r²SCAN shifted to the HSE06 gap gives Li$_4$SrN$_2$ (I4$_1$/amd, #141) an ordinary-ray index of refraction at a wavelength of 589 nm of 2.57 and a refractive index at 589 nm for light polarized along c of 2.88.
r²SCAN gives CaBiO$_3$ (C2/m, #12) a V/N of 14.8 Å³ per atom.
r²SCAN+rVV10 shifted to the HSE06 gap predicts that BaAgPuSe$_3$ (Cmcm, #63) has a long-wavelength refractive index of 2.57, an electronic dielectric constant of 6.59, a n(589 nm) of 2.95, a zero-frequency electronic birefringence Δn(0) of 0.118, a birefringence at a wavelength of 589 nm of 0.408 and a photon energy at which the direct absorption coefficient reaches 1 μm⁻¹ of 1.89 eV.
r²SCAN gives Nb$_6$CoRu$_5$ (C2/m, #12) a local magnetic moment on Co of 1.61 μB.